Crystal & Symmetry & Functional & Remark & Electron effective mass [m₀] \\
\hline
InGa4AsP4 & R3m & OFR2 & - & 0.10 \\
K3 Ta1 Te4 & I4̄3m, no. 217 & GGA-PBEsol & - & 0.75 \\
Br6 In2 K1 Y1 & R3, no. 146 & HSE & doubtful & 1.09 \\
Cd1 Mg1 O3 Zn1 & P3m1, no. 156 & mBJ & - & 0.40 \\
Cs1 Hg2 Rb1 S4 Tl2 & P2, no. 3 & optB88-vdW & - & 0.41 \\
Al1 La2 Lu1 S6 & R3, no. 146 & r²SCAN & - & 0.92 \\
Br2 Cl1 F4 I1 Rb4 & Amm2, no. 38 & HSE & - & 1.16 \\
Al1 Ga3 P2 Sb2 & C2, no. 5 & r²SCAN & - & 0.16 \\
BaYSe2F & P4/mmm & GLLB-SC & - & 0.37 \\
S4 Sn1 Y2 & C2/m, no. 12 & r²SCAN & doubtful & 0.64 \\
Be2HgZn3Te6 & P3m1 & MS0 & - & 0.11 \\
K3NbSe4 & I-43m & GGA-PBEsol & - & 0.94 \\